Computed values

| compound | symmetry | theory | result |
|---|---|---|---|
| monoclinic Cl6K3NaRb2 | No. 12 | r²SCAN+rVV10 | theoretical band gap 5.60 eV |
| Fe4PdPt5 | P4/mmm | DFT-r2SCAN | theoretical band gap 0.00 eV |
| rhombohedral BaRh2Zn | No. 160 | DFT-r2SCAN | states at the Fermi level 0.85 per eV per atom |
| monoclinic BiMnO3 | No. 9 | r²SCAN+U | resistivity times mean free path along worst axis 142 ×10⁻¹⁶ Ω m²; spin polarisation of current 100 % |
| CaTiIr2Ga | I-4m2 | DFT-r2SCAN | electrons per atom (filled shells, Ga 4p) 2.4; band centre from the Fermi level (filled shells, Ga 4p) -3.60 eV |
| hexagonal NSb3Sc5 | No. 193 | DFT-r2SCAN | field gradient Vzz (Sb) 10.9 ×10²¹ V/m²; field gradient's asymmetry (Sb) 0.85; quadrupole coupling size (Sb) 143 MHz; highest NQR line (Sb) 38.8 MHz; field gradient Vzz (N) -0.82 ×10²¹ V/m²; field gradient's asymmetry (N) 0.00 |
| MnCoIrGe | F-43m | DFT-r2SCAN | volume 13.0 Å³/atom |
| Pd6CuSe2 | Fmmm | DFT-r2SCAN | mean Bader basin volume (Pd) 15.8 Å³; mean Bader basin volume (Cu) 10.8 Å³; mean Bader basin volume (Se) 16.2 Å³ |